- BaAlN (P4/nmm, #129): r2SCAN field gradient Vzz at Al -6.96 10²¹ V/m², asymmetry η of the gradient at Al 0.00, quadrupole coupling of ²⁷Al 24.65 MHz
- Ba3Pt3Al2 (P-62m, #189): r2SCAN field gradient Vzz at Al 3.88 10²¹ V/m², asymmetry η of the gradient at Al 0.00, quadrupole coupling of ²⁷Al 13.74 MHz